## α-cristobalite SiO$_2$(101) surface with 4.9 NH$_2$ groups per nm², surface O atom (bonded to 2 Si; 1.4 Å below the surface's top heavy atom; one of 4 alike)
PBEsol ΔSCF on r²SCAN+rVV10 geometries results
remark: its lab check passed, but had no case like this; one of several forms of this termination; the surface is metastable, as it has a lower form
O 1s core-electron binding energy (CEBE) relative to vacuum after calibration to a single measured line: 536.56 eV
XPS chemical shift of O 1s from the substrate component: 0.21 eV

## clean α-Al$_2$O$_3$(0001), O atom (bonded to C; one of 3 alike) of intact adsorbed W(CO)6, coverage 0.73 per nm²
PBEsol ΔSCF on r²SCAN+rVV10 geometries results
remark: its lab check passed, but had no case like this; less sure, as electrons probably drifted into a level that the hole pulls down
E$_B$(O 1s) (adsorbate-free surface E$_{vac}$ = 0, calibrated to one experimental line): 540.53 eV
XPS chemical shift of O 1s from the substrate component: 5.07 eV

## amorphous InGaZnO4 with 6.9 OH per nm², surface O atom (bonded to Zn and Ga, and to Al of the adsorbate; 0.4 Å below the adsorbate-free surface's top heavy atom) beside intact adsorbed AlMe2(OiPr), coverage 0.86 per nm²
r²SCAN ΔSCF on r²SCAN+rVV10 geometries results
remark: its lab check passed, but had no case like this; one small patch, and a learned potential made the glass; the surface is metastable, as it has a lower form; a bond of the surface opens
E$_B$(O 1s) (adsorbate-free surface E$_{vac}$ = 0, calibrated to one experimental line): 535.09 eV
XPS chemical shift of O 1s from the substrate component: 0.55 eV
O 1s initial-state shift vs. the substrate line: -0.17 eV
final-state (screening) contribution to the O 1s binding energy shift from the substrate line: 0.72 eV

## (-111)-oriented monoclinic HfO$_2$ after surface hydroxylation (2.3 × 10¹⁴ terminal and 2.3 × 10¹⁴ bridging OH groups/cm²), O atom (bonded to Mo, and to Hf of the surface) of intact adsorbed MoO2Cl2, coverage 0.76 per nm²
PBEsol ΔSCF on r²SCAN+rVV10 geometries results
remark: its lab check passed, but had no case like this
E$_B$(O 1s) (adsorbate-free surface E$_{vac}$ = 0, calibrated to one experimental line): 536.00 eV
XPS chemical shift of O 1s from the substrate component: 0.65 eV